Computed values

| compound | symmetry | method | calculated spin-orbit-corrected G0W0 minimum direct gap [eV] | calculated difference between the direct and fundamental band gaps (G0W0+SOC) [eV] |
|---|---|---|---|---|
| NbO(AsO4) | P4/n, #85 | G₀W₀@r2SCAN (with r2SCAN's spin-orbit coupling added) | 5.69 | 0.21 |
| La2(CN2)NCl | Cmmm, #65 | G₀W₀@r2SCAN (with r2SCAN's spin-orbit coupling added) | 3.76 | 0.76 |
| scheelite-type lanthanum arsenate | - | G₀W₀@r2SCAN (with r2SCAN's spin-orbit coupling added) | 7.76 | 0.00 |
| strontium zirconium selenide (SrZrSe3) | Pnma, #62 | G₀W₀@r2SCAN (with r2SCAN's spin-orbit coupling added) | 1.13 | 0.00 |